At the DFT (r2SCAN) level, Ta3HfC4 [C2/m] shows a crystal density of 13.99 g/cm³, an average nearest-neighbor distance of 2.237 Å, a lattice parameter along the a axis of 10.57 Å, a length of lattice vector b of 3.183 Å, a c lattice constant of 5.514 Å and a conventional unit-cell parameter β of 100.0 degrees.
At the DFT (PBE) level, VTaN2 [P-6m2] shows a crystal density of 10.95 g/cm³, an average nearest-neighbor distance of 2.134 Å, a lattice parameter along the a axis of 2.866 Å, a c lattice constant of 5.540 Å and a V-site bond length averaged over the 6 nearest neighbours of 2.109 Å.
At the DFT (PBEsol) level, WTaO4 [Cmmm] shows a crystal density of 10.45 g/cm³, an average nearest-neighbor distance of 1.993 Å, a lattice parameter along the a axis of 7.008 Å, a length of lattice vector b of 7.044 Å, a c lattice constant of 2.762 Å and a W-site bond length averaged over the 6 nearest neighbours of 2.020 Å.
According to DFT (r2SCAN), Ag8S [F-43m] has a crystal density of 8.133 g/cm³, an average nearest-neighbor distance of 2.655 Å, a lattice parameter along the a axis of 9.008 Å and a shortest Ag nearest-neighbor distance of 2.279 Å.
At the DFT (PBE) level, SiC [Pmma] shows a crystal density of 3.072 g/cm³, an average nearest-neighbor distance of 1.760 Å, a lattice parameter along the a axis of 2.574 Å, a length of lattice vector b of 3.406 Å, a c lattice constant of 4.944 Å and a C-site bond length averaged over the 4 nearest neighbours of 1.760 Å. As measured, SiC (alpha, wurtzite, P63mc) has a density of 3.21 g/cm³ (300 K).
According to DFT (PBE), β-Si3N4 [P63/m] has a crystal density of 3.134 g/cm³, an average nearest-neighbor distance of 1.744 Å, a lattice parameter along the a axis of 7.661 Å, a c lattice constant of 2.925 Å and a shortest Si nearest-neighbor distance of 1.742 Å. When it is measured, the density is 3.1 g/cm³ (β, ceramic, hot-pressed) and a = 7.608, c = 2.911 Å (hexagonal, 298 K, hexagonal form with the shorter c axis).
At the DFT (PBEsol) level, Hg2ZnSTe2 [P3m1] shows a crystal density of 7.160 g/cm³, an average nearest-neighbor distance of 2.572 Å, a lattice parameter along the a axis of 4.354 Å, a c lattice constant of 10.65 Å and a Zn-site bond length averaged over the 4 nearest neighbours of 2.566 Å.
At the DFT (r2SCAN) level, InSc3N4 [C2/m] (C2/m site ordering, fraction of unlike pairs = 38%) shows a crystal density of 5.386 g/cm³, an average nearest-neighbor distance of 2.229 Å, a lattice parameter along the a axis of 10.18 Å, a length of lattice vector b of 4.549 Å, a c lattice constant of 9.118 Å and a conventional unit-cell parameter β of 116.7 degrees.